Simulation summary

r²SCAN run on (100) Al5ZrSc2 surface in I4/mmm, thickness t = 10.2 Å finished: workfunction = 3.8 eV
GGA-PBEsol run on (100) IrGe surface in Pnma, thickness t = 13.9 Å finished: workfunction = 4.9 eV
GGA-PBEsol run on (100) VGeSb surface in P4/nmm, thickness t = 9.0 Å finished: workfunction = 4.5 eV
r²SCAN run on Cu4Ni, (110) thin film, approx. thickness: 8 Å, orientation: {210} (parent cubic basis), substitution: Ir for outermost Cu (remark: doubtful) finished: workfunction = 4.7 eV